Simulation summary

Formula  Symmetry  Case  Theory  Result  experimental value
Mg6Hg4Cd  #72  -  r2SCAN  E_form -0.17 eV per atom  -
CuSiP2  I-42d  -  PBEsol, quasi-harmonic to first order  α_L (directional mean, 300 K, PBEsol) 3.1 ppm/°C; average linear thermal expansion coefficient from 300 to 1000 K calculated with PBEsol 4.2 ppm/°C; thermodynamic Gruneisen parameter γ_th from PBEsol at room temperature 0.45; PBEsol thermal pressure coefficient at room temperature 0.93 MPa/K  -
TlWO3  #221  -  r2SCAN  E_form -1.76 eV per atom  -
Nb3SbS6  Cm  -  r2SCAN  E_form -1.08 eV per atom  -
YNiSi  #109  wavelength: 633, thickness: 10  PBEsol, from the optical spectrum  free-carrier plasma frequency ω_p 4.04 eV  -
Fr4CdP2  #166  temperature: 300  r2SCAN+rVV10  r2SCAN BTE 4ph share of heat-carrying phonon scattering at room temperature 15 %; MFP below which phonons contribute 50% of κ_lat at room temperature (r²SCAN, BTE) 13.2 nm  -
CaGeN2  #33  -  LDA  volume per atom 12.9 Å³ per atom  -
AgCuI2  #122  -  r2SCAN+rVV10  electron effective mass m* 0.19 mₑ  -
K2Mo2O7  P21/c  -  r2SCAN+rVV10  E_form -2.26 eV per atom  -
CaAl2Si2-type BaCd2As2  -  -  r2SCAN  total (electronic + ionic) dielectric constant 21.1  -
PtZnSi  #216  compare: structure  RPBE  V_0 (RPBE) 17.10 Å³ per atom; E_form (GGA-RPBE) -0.410 eV per atom  -
chalcopyrite AgGaSe2  #122  -  r2SCAN+rVV10  ρ_calc 5.69 g/cc; decomposition energy ΔE_d (compound minus competing phases) -29 meV atom⁻¹; cohesive energy (E_coh) 3.42 eV per atom  density = 5.84 g/cm³ (chalcopyrite, X-ray), cohesive energy = 3.651 eV per atom (mass spectrometry)
CsB(OH)4  #90  ISPIN = 1  r2SCAN  E_form -1.63 eV per atom  -
Ag2GeMoO6  #146  -  r2SCAN  E_form -1.38 eV per atom  -
LaAc2Bi3Te2  #139  -  r2SCAN  ρ_calc 8.38 g/cc; decomposition energy ΔE_d (compound minus competing phases) 39 meV atom⁻¹; cohesive energy (E_coh) 4.16 eV per atom; D(E_F) 0.20 per eV per atom  -
AgMnIO6  #149  -  r2SCAN+U  largest atom-resolved magnetic moment 2.72 Bohr magnetons; saturation magnetisation μ_0M_s 0.31 T; energy of the lowest non-ferromagnetic order relative to the ferromagnetic state 1 meV per magnetic atom  -
KAgH3  #221  -  r2SCAN  E_form -0.01 eV per atom  -
antifluorite K2PtCl6  #225  -  r2SCAN  theoretical band gap 2.05 eV  -
In3AsSe3  #160  -  r2SCAN+rVV10  E_form -0.58 eV per atom  -
LiYS2  #164  -  DD-r2SCANH with spin-orbit coupling  theoretical band gap 3.47 eV  -
RbF3  #58  -  r2SCAN+rVV10  ρ_calc 3.19 g/cc; cohesive energy (E_coh) 2.46 eV per atom  -
Pd2HfIn  #225  -  r2SCAN  E_form -0.73 eV per atom  -
Sn2(SO4)F2  #3  -  HSE06  theoretical minimum direct band gap 3.65 eV  -
CaBiO2Cl  #11  -  HSE06  total (electronic + ionic) dielectric constant 13.6  -